ωB97X-D3(BJ) run on transition state of the gas-phase ligand exchange Ti(CH3)CpCl2 + Al(CH3)3 → Ti(CH3)2CpCl + Al(CH3)2Cl, elementary reaction 1 of 2 in the spin-singlet route finished: scissile Ti–Cl bond distance = 2.35 Å, Mayer bond order of the Ti–Cl bond broken in the reaction = 0.78, scissile Al–C bond distance = 1.99 Å, Mayer bond order of the Al–C bond broken in the reaction = 0.93, r_Ti–C (bond formed during the reaction) = 3.01 Å, MBO of the Ti–C bond that forms in the reaction = 0.17
ωB97X-D3(BJ) run on saddle point for the gas-phase Ti(CH3)(NH2)Cl2 + NH3 → Ti(CH3)(NH2)2Cl + HCl protonolysis reaction, on the singlet surface finished: Ti-Cl distance (breaking bond) = 3.53 Å, Mayer bond index of the breaking Ti···Cl bond = 0.11, H-N distance (breaking bond) = 1.40 Å, Mayer bond index of the breaking H···N bond = 0.31, length of the developing titanium–nitrogen bond = 1.98 Å, MBO(Ti···N) for the bond being formed = 0.83